DFT results

With HSE06, we obtain for the (100) surface of tetragonal Cs2PtF4Cl2 [I4/mmm] (t_film = 3.5 Å) an E_surf of 0.14 J m⁻².